- Sn2PbGeSe2Te2 (Pm), +0.8% biaxial strain in the (001) plane: rVV10 softest optical mode frequency at q = 0 (negative if unstable) 18.24 cm⁻¹
- InGaTe3 (#11): optB88-vdW (remark: doubtful: it includes the strain energy of another functional's geometry) ΔH_f -0.2 eV/atom
- TlCu3O2 (#3): DFT-r2SCAN lattice constant a 4.394 Å, b 4.331 Å, c-axis lattice parameter 10.32 Å, ρ 7.342 g/cc, mean nearest-neighbour distance 1.947 Å, β (conventional cell) 100.6 degrees
- RbClF6 (#166): PET-MAD-S 1.6 (machine-learned potential) volume per atom 16 Å^3/atom